HSE06 on r2SCAN geometries run on amorphous InGaZnO4, O atom (bonded to 1 Ga and 3 Zn; 3.66 Å from the defect) at an O vacancy holding one H (charge -1; as H on metal; the missing O was bonded to 2 In, 1 Ga and 1 Zn; nearest metals In at 1.6 Å, In at 2.0 Å, Zn at 2.2 Å, Ga at 3.3 Å and Ga at 3.4 Å) (remark: such values missed their lab check; a learned potential made the glass; metals trap two of the electrons, and in HSE06 such forms are almost never as stable as charge +1) finished: quadrupole coupling C_Q of ¹⁷O = -3.74 MHz